[r2SCAN molecular dynamics] hydroxylated monoclinic HfO2(-111), with 2.3 terminal OH and 2.3 bridging OH per nm², one impact of a neutral 25 eV Ar atom, incident along the normal, aimed at a point 0.1 Å from the highest Hf atom, on a line that passes 1.78 Å from O 0.7 Å below the top and 0.10 Å from Hf 1.7 Å below the top, slab at 0 K (remark: the total energy wasn't well conserved; one trajectory, not a mean): peak recoil kinetic energy of any single O atom in the slab = 2.24 eV, peak recoil kinetic energy of any single Hf atom in the slab = 11.18 eV, peak recoil kinetic energy of any single H atom in the slab = 0.47 eV